DFT results

compound & space group & case & theory & electron affinity χ [eV] \\
\hline
SbOCl(100) slab & P2₁/c & Cl-terminated, with Sb and Cl beneath, from the bulk band edges & HSE & 3.31 \\
La6MoO12 & R-3 & (21-31) surface, ending in O over O and 2 O, from the bulk band edges & r²SCAN & 2.97 \\
MgMo2O7 & P21/c & (100) surface, ending in O over O and Mo, from the bulk band edges & r²SCAN & 5.58 \\
W₂AgYO₈(111̄) slab & C2/m & Ag-terminated, with half a layer of O, half a layer of O and O beneath, from the bulk band edges & HSE & 2.50 \\